Q: What does r2SCAN give for La10Co2InSn [I4/mmm] (remark: doubtful: the cell and its end members may not have kept one structure)?
A: The formation energy referenced to the P4/mmm phases of La5CoSn and La5CoIn is -0.959 meV atom⁻¹.